the second transition state in the aqueous cleavage of the Ge-Ge bond of Ge(OH)F2-GeH3 (a cluster model of germanium) by water, 3 further explicit waters, in pure water, associative path; at this point: Ge-Ge breaks by ωB97M-V/SMD//B3LYP-D4 → Ge-Ge Wiberg bond order (bond to the leaving group) 0.05, intrinsic atomic orbital charge on the central Ge 1.90 e, intrinsic atomic orbital charge on the leaving Ge -0.34 e